DFT results

## MgCdSi2P4 (space group I-42m)
HSE06 with spin-orbit coupling results
calculated band gap: 1.42 eV

## Ca2Pt2Sn (space group C2/c), (11-1) surface
r2SCAN+rVV10 results
work function: 3.39 eV

## Y3ZrN4 (space group Cmmm)
r2SCAN+rVV10 results
shear modulus: 146 GPa
Young's modulus: 352 GPa

## Ga4SbAs3 (space group P-43m), sulfur on the arsenic site (S_As)
a hydrogen-like model (on r2SCAN+rVV10's band mass) results
remark: a hydrogen-like estimate
defect's deepest level by HSE06, from the nearer band edge: 0.01 eV
S's donor level below the conduction-band bottom, by HSE06: 0.01 eV

## Ba7Sr8NbO16 (space group R-3m)
r²SCAN results
volume: 18.4 Å³/atom

## Li2Mn2(PO4)3 (space group P-1)
r2SCAN+U results
largest atomic moment: 3.32 μB
magnetisation: 0.00 T
lead of parallel spins over the best other order: -3 meV per magnetic atom

## Zn8RuTa7O28 (space group P1)
r²SCAN results
shear modulus: 56 GPa
Young's modulus: 146 GPa

## Ti2SiC (space group P6_3/mmc)
PBEsol results
volume: 12.6 Å³/atom

## Sr2SiS4 (space group Pnma)
r²SCAN results
density: 2.80 g/cm³
energy above competing phases: 24 meV/atom
cohesive energy: 4.65 eV/atom
expt.: Sr2SiS4 (monoclinic, P21/m): density 3.23 g/cm³ (X-ray density)

## Sc5Ni2Bi (space group I4/mcm)
r²SCAN results
bulk modulus: 56 GPa

## Ba8Bi15SbO48 (space group P312)
HSE06 results
calculated band gap with spin-orbit coupling: 2.86 eV

## lanthanum(III) selenite (space group Pnma), (011) face
r²SCAN results
surface energy: 0.32 J/m2